Computed values

Compound & Space group & System & Functional & Remark & Result \\
\hline
gas-phase dissociative electron attachment e⁻ + SeHEt → SeEt + H⁻ & - & - & r2SCAN-D4//ωB97X-D3(BJ) & not checked against measurements & reaction threshold energy from thermochemistry at 0 K 2.48 eV \\
bare amorphous InGaZnO4 & - & C atom (bonded to 2 H and C, and to O of the surface) of intact adsorbed C2H4, coverage 0.86 per nm² & PBEsol ΔSCF on r2SCAN+rVV10 geometries & not checked against measurements; one small patch, and a learned potential made the glass; a bond of the surface opens & C 1s binding energy minus that of C bonded to 2 H and C in gaseous C$_{2}$H$_{4}$ 0.64 eV \\
aqueous-phase conversion of [In(H$_{2}$O)$_{6}$]³⁺ to [In(C$_{3}$H$_{5}$NO$_{2}$S)(H$_{2}$O)$_{4}$]⁺ by uptake of C$_{3}$H$_{5}$NO$_{2}$S²⁻ and loss of 2 H$_{2}$O & - & ligand, in any protonation state: L-cysteinate & ωB97M-V/SMD//B3LYP-D4 with 12 explicit outer waters plus a DLPNO-CCSD(T) correction found without them & the same calculation in ωB97M-V/SMD missed its lab check; the method's mean absolute error on like measurements is 2.3 log units & log K for binding at 25 °C 20.6 \\
an isolated pair of neutral Co and Au atoms & - & lowest electronic state found, spin-unrestricted & scalar-relativistic r2SCAN & - & excess of α over β electrons at an interatomic distance of 0.8 Å 0.00; excess of α over β electrons at an interatomic distance of 0.9 Å 0.00; excess of α over β electrons at an interatomic distance of 1 Å 2; excess of α over β electrons at an interatomic distance of 1.2 Å 4; excess of α over β electrons at an interatomic distance of 1.3 Å 2; excess of α over β electrons at an interatomic distance of 1.6 Å 2 \\
one germanium atom incorporated on the tantalum sublattice of TaSi$_{2}$ at 0.8 Å below the silicon-terminated (10-12) face & - & Ge relaxes off the site & BEEF-vdW on rescaled rev-vdW-DF2 geometries & the same calculation in rev-vdW-DF2 missed its lab check on pure metals; a host atom moved far off its site & substitution energy E$_{sub}$ (Ge on the Ta site, elemental solid reference states) 2.03 eV; segregation energy relative to the equivalent site 4.2 Å below the surface (negative if this site is favored) -2.46 eV \\
TiSi$_{2}$ (titanium disilicide) & No. 70 & Mo impurity, rich limits set by the pure elements or spontaneous vacancies, ignoring other compounds & PBEsol on r2SCAN geometries & not checked against measurements & equilibrium interstitial diffusion activation energy Q in the Ti-rich limit, measured from its lowest-energy site 4.03 eV; equilibrium interstitial diffusion activation energy Q in the Si-rich limit, measured from its lowest-energy site 6.04 eV \\
clean Cu(111) surface & - & one impact of a neutral 25 eV Cl atom, incident along the normal, on a line that passes 0.71 Å from Cu at the top and 1.90 Å from Cu at the top, slab at 0 K, depths below the host's highest atom, negative above it & r2SCAN molecular dynamics & one trajectory, not a mean & projectile depth d(t = 0.7 fs) -3.21 Å; projectile depth d(t = 5.9 fs) -2.58 Å; projectile depth d(t = 11 fs) -1.95 Å; projectile depth d(t = 16.3 fs) -1.32 Å; projectile depth d(t = 19.1 fs) -1.07 Å; projectile depth d(t = 25.6 fs) -0.84 Å \\
scandium-doped tetragonal HfO$_{2}$ (P42/nmc), 6.25% of cation sites, with O vacancies on 1.56% (compensating) plus 1.56% (uncompensated) of O sites & - & stress-free, one quasi-random Hf30Sc2O62 cell & r2SCAN+rVV10 & this method missed its lab check; the tetragonal cell is distorted, and is tetragonal only on average & tr(ε^S)/3 (static, relative) 30.1; smallest principal component of the clamped static dielectric tensor 19.8; intermediate principal clamped static permittivity ε^S 30.6; highest principal static relative permittivity at constant strain 40.0 \\
alpha-aluminum oxide & No. 167 & Au$_{i}$ center, net spin 0 μB at charge +1 and 1 μB at charge 0, in a metastable form at charge 0 & HISS + one-dimensional multiphonon theory with HSE06 coupling & one charge is never the lowest (negative U); it has rearranged away from the named sites; from an extrapolated curve; near or past the s-wave limit, so it only shows fast capture; such values missed their lab check badly, and real capture can be far faster & direct MPE electron capture cross section at 300 K (initial charge +1) 5.9e-12 cm² \\
vapor-phase Nb(OH)4 splitting into neutral Nb(OH)3 and OH fragments & - & - & r2SCAN-D4//ωB97X-D3(BJ) & not checked against measurements; a ground state's spin is unsure & D_0 4.73 eV \\
freestanding (001)-oriented antipolar Pbca ZrO$_{2}$ thin film with a thickness of 6 cation layers & - & indexed on a 10.1 × 5.3 × 5.1 Å cell, at +3% biaxial strain, bare & r2SCAN on r2SCAN+rVV10 geometries & not checked against measurements & surface formation energy (mean of both faces, relative to the equally strained crystal) 1.62 J/m^2; E$_{rel}$ (ref. bulk m-phase, P21/c, at zero strain) 588.3 meV per cation; ΔE$_{bulk}$ of the parent crystal at the same strain vs. the strain-free m-phase (P21/c) 115.0 meV per cation; magnitude of the vacuum potential step across the slab 0.00 eV \\
Si$_{42}$C$_{10}$O$_{64}$ model of amorphous silicon oxycarbide containing 9 at.% carbon and no hydrogen & - & reaction Si-O + HCl → Si-Cl + H-O of one molecule with one Si-O bond, at the bond with the lowest transition state found & r2SCAN on r2SCAN+rVV10 geometries & barely checked against measurements; the glass is a bond-switching model; probably about 0.2 eV too low, to judge by coupled cluster on molecules & energy barrier relative to the most stable pre-reaction complex at the bond 0.65 eV \\
GaAuLi$_{2}$ & No. 216 & - & r2SCAN+SOC & not checked against measurements & Sharvin conductance per unit area through the (001) plane 0.825 ×10¹⁵ S/m²; Sharvin conductance per unit area through the (110) plane 0.810 ×10¹⁵ S/m²; Sharvin conductance per unit area through the (111) plane 0.828 ×10¹⁵ S/m²; ⟨G/A⟩ in the ballistic limit, averaged over all plane normals 0.820 ×10¹⁵ S/m² \\
cyclo[CCCH(O)CHCH](ads) → CCHCHCH(C)O(ads) on Ru(10-11) & - & - & rev-vdW-DF2 & not checked against measurements & surface reaction energy ΔE, each adsorbate in its own cell -0.76 eV \\
AbC AcB structure of the antiparallel (AP) bilayer with PtSe$_{2}$ above ZrS$_{2}$ & - & sites lettered from the bottom, anions in capitals, strained to a common lattice & optB86b-vdW & not checked against measurements & theoretical band-gap energy 0.36 eV \\
HfCp2Me2 adsorbed on amorphous SiO2 with 4.1 OH per nm² & - & coverage 0.69 per nm², intact & HSE06-D3//r2SCAN+rVV10 & the same calculation in r2SCAN+rVV10 missed its lab check; one small patch, and a learned potential made the glass; the surface is metastable, as it has a lower form & adsorption energy (negative if bound) -1.33 eV \\
amorphous In-Ga-Zn-O (In:Ga:Zn = 5:1:3) & - & Ga atom (bonded to 4 O; 2.64 Å from the defect) at interstitial H (charge -1; as H on metal; nearest metals In at 1.8 Å, Ga at 2.0 Å, Ga at 2.6 Å, Zn at 2.8 Å and In at 3.4 Å) & r2SCAN meta-GGA & not checked against measurements; a learned potential made the glass; usually not the lowest form at this charge; without the cell's charged background, about 0.2 eV higher per unit of positive charge; with the core hole its sign may differ & initial-state Ga 1s core-level binding energy shift relative to the Ga average in the defect-free film -0.41 eV; Ga 1s binding energy shift without final-state effects, relative to the same atom in the absence of the defect 0.02 eV \\
aqueous [Ga(C2H2O2S)(H2O)4]⁺ & - & octahedral, singlet, ligand bound by 1 carboxyl O and 1 thiol S; ligand, in any protonation state: thioglycolate & ωB97M-V/SMD//B3LYP-D4 with no outer waters & - & net atomic charge of gallium from intrinsic atomic orbitals 1.13 e; intrinsic atomic orbital charge on the thioglycolate ligand -1.02 e; mean q$_{IAO}$ per H₂O ligand 0.22 e; max q$_{IAO}$(H) 0.449 e \\
h-BN (monolayer, free-standing), defect: Y_N & - & - & rev-vdW-DF2 & - & favored charge state with the Fermi energy at the gap centre 0.00 e \\
free-standing (001) slab of monoclinic (P21/c) HfO$_{2}$ with 8 cation layers & - & in-plane lattice relaxed, with areas as cut, bare & HSE06 on r2SCAN+rVV10 geometries & not checked against measurements; the k-mesh can miss a band edge & ionisation energy (mean of both faces) 8.46 eV; electron affinity referenced to the mean vacuum level of the two surfaces 2.90 eV; theoretical band-gap energy (counting any surface states) 5.56 eV \\
amorphous In-Ga-Zn-O (In:Ga:Zn = 1:3:2) & - & O atom (bonded to 1 In, 1 Ga and 1 Zn at 1.81 to 2.17 Å), defect-free, quenched sample 7 & r2SCAN with semicore states & such values missed their lab check; a learned potential made the glass & ¹⁷O quadrupolar coupling constant C_Q 4.70 MHz \\
3C-silicon carbide & No. 216 & Zn$_{Si}$ center, charge -2, no free-carrier scattering & HSE06 (partly with r2SCAN force constants) + T-matrix and Boltzmann transport & the same calculation in r2SCAN missed its lab check on dopants that give free carriers; the defect's scattering is probably a little low; may not be converged in the phonon mesh & phonon thermal conductivity at 300 K and a defect density of 1 × 10¹⁷ cm⁻³ 538 W/(m·K); phonon thermal conductivity at 300 K and a defect density of 1 × 10¹⁸ cm⁻³ 517 W/(m·K); k$_{L}$ (300 K, defect conc. 1e19 cm⁻³) 426 W/(m·K); lattice thermal conductivity at 300 K for a defect concentration of 1 × 10²⁰ cm⁻³ 250 W/(m·K); k$_{L}$ (300 K, defect conc. 1e21 cm⁻³) 111 W/(m·K) \\
the gas-phase dissociative ionization e⁻ + AlMe(NH2)2 → AlMe(NH2) + NH2⁺ + 2 e⁻ & - & - & B2GP-PLYP-D3(BJ)//ωB97X-D3(BJ) & not checked against measurements & reaction threshold energy from thermochemistry at 0 K 15.66 eV \\
Rh & Fm-3m & S on Rh's site & RPBE + defect scattering theory & - & specific residual resistivity (dilute limit) 4.25 μΩ cm per at.% \\
amorphous In-Ga-Zn-O (In:Ga:Zn = 1:3:6) & - & Zn atom (bonded to 4 O; 3.30 Å from the defect) at an O vacancy holding one H (charge -1; as H on metal; the missing O was bonded to 1 Ga and 3 Zn; nearest metals Ga at 1.8 Å, Zn at 1.9 Å, Zn at 2.2 Å, Zn at 2.6 Å and Zn at 3.3 Å) & HSE06 on r2SCAN geometries & such values missed their lab check; a learned potential made the glass; metals trap two of the electrons, and in HSE06 such forms are almost never as stable as charge +1 & ⁶⁷Zn C_Q 15.5 MHz \\
initially bare AlN(10-10), after adsorbing 13.0 Cl per nm² & - & removal of one surface atom as AlCl3(g), 0.93 nm² cell & HSE06//r2SCAN+rVV10 & not checked against measurements; a rebuilt layer, which a real surface needn't reach; an upper bound & energy of removal at the most favourable site found, using surface ligands where any are needed 0.49 eV \\
oxygen vacancy in amorphous Ga$_{2}$O$_{3}$ & - & 180-atom sample no. 6, Fermi level at the conduction band minimum, against ½O2 & r2SCAN meta-GGA & a learned potential made the glass; not checked against measurements; corrected for the glass's own relaxation & formation energy of the most stable site plus percolation barrier for migration, charge +2 4.83 eV \\
heavily Sb-doped In$_{2}$O$_{3}$ (Ia-3) with 3.12% substitution on the In sublattice (9.5×10²⁰ cm⁻³) & - & periodic array of neutral dopants, site beside 6 O, at the undoped r2SCAN lattice, site symmetry -3, no spin-orbit coupling & r2SCAN meta-GGA & not checked against measurements; another form is close in energy, and other methods may prefer it; one dopant per cell can't show mixed charge states & ratio of free-electron concentration to dopant concentration 2 \\
diamond (carbon) & - & Ce$_{C}$ center, neutral, 1e20 defects/cm³ & PBEsol (partly with r2SCAN force constants) + T-matrix and Boltzmann transport & the same calculation in r2SCAN missed its lab check; from a small supercell, whose images affect the defect strongly & k$_{L}$ (T = 300 K, boundary scattering length 20 nm) 60.4 W/(m·K); k$_{L}$ (T = 300 K, boundary scattering length 100 nm) 154 W/(m·K); k$_{L}$ (T = 300 K, boundary scattering length 1000 nm) 274 W/(m·K) \\
an isolated pair of neutral Sr and Rh atoms & - & lowest electronic state found, spin-unrestricted & scalar-relativistic r2SCAN & - & total spin squared ⟨S²⟩ at an interatomic distance of 0.7 Å 0.75; total spin squared ⟨S²⟩ at an interatomic distance of 0.8 Å 0.76; total spin squared ⟨S²⟩ at an interatomic distance of 0.9 Å 0.76; total spin squared ⟨S²⟩ at an interatomic distance of 1 Å 0.75; total spin squared ⟨S²⟩ at an interatomic distance of 1.1 Å 0.75; total spin squared ⟨S²⟩ at an interatomic distance of 1.2 Å 0.75 \\
symmetric (101)[010] tilt boundary of a rutile SnO$_{2}$ bicrystal & - & - & RPA & not checked against measurements; a coarse k-mesh & grain boundary energy 0.132 J/m^2 \\
lone gold atom on a free-standing one-layer 1H-WSe$_{2}$ membrane with one vacant Se column (two Se atoms missing) & - & where it lands & r2SCAN+rVV10 & this method missed its lab check & out-of-plane distance from the centre plane of the sheet 2.14 Å \\